Computed values

BaCaPb in Pnma | r²SCAN | G-modulus 19 GPa | Young's modulus (Y) 46 GPa
Ta2N in P-31m | r²SCAN | volume 13.3 Å^3/atom
B2 LaCd, (321) slab | r²SCAN | work function φ 3.02 eV
CuIn2PSe2 in I-4m2 | HSE06 | ΔH_f -0.51 eV atom⁻¹
Mn2Ni in I4/mmm, no spin | r²SCAN | crystallographic density D_x 8.82 g/cm3 | cohesive energy (E_coh) 3.23 eV atom⁻¹ | DOS at E_F 1.317 per eV per atom
Ta3Nb in Fm-3m | r²SCAN | ΔH_f 0.00 eV atom⁻¹
orthorhombic PtSi in Pnma | r²SCAN | crystallographic density D_x 12.29 g/cm3 | cohesive energy (E_coh) 5.85 eV atom⁻¹ | DOS at E_F 0.223 per eV per atom [experiment: density 12.4 g/cm³ (MnP type)]
BiNi2InO6 in R3 | r²SCAN | crystallographic density D_x 7.78 g/cm3 | energy above the lowest-energy combination of other phases 50 meV atom⁻¹ | cohesive energy (E_coh) 4.37 eV atom⁻¹ | DOS at E_F 0.02 per eV per atom